Simulation summary

With B3LYP-D4/C-PCM with 12 explicit outer waters, we obtain for the aqueous [SnF2(H2O)] complex (S = 0 state in trigonal-pyramidal geometry) a mean bond length from Sn to F of 2.093 Å, a mean bond length from Sn to water of 2.211 Å, a number of hydrogen bonds donated to the outer waters of 2 and a number of hydrogen bonds accepted from the outer waters of 3.